1. HfZrO4 (space group Pc), Al on Zr's site, polar orthorhombic phase, Hf and Zr in alternate (001) planes, charge 0, spin 1/2, about C1 symmetry, nucleus: Zr with 7 O at 2.00 to 2.47 Å, 2.47 Å from the atom with the most spin: r²SCAN on HSE06 geometries (remark: a lower, rearranged state exists; the isotropic part lacks core polarization; in a test radical the isotropic part was over 25% off the all-electron value) anisotropic component (A∥ − A$_{iso}$)/2 of the ⁹¹Zr hyperfine tensor -0.23 MHz
2. monoclinic ZrO2 (space group P21/c), vacancy of Zr, charge -3, spin 1/2, about C1 symmetry, nucleus: Zr with 7 O at 1.96 to 2.32 Å, 4.68 Å from the atom with the most spin: PBEsol on HSE06 geometries (remark: this charge is never the stable one; the isotropic part lacks core polarization) anisotropic component (A∥ − A$_{iso}$)/2 of the ⁹¹Zr hyperfine tensor -0.58 MHz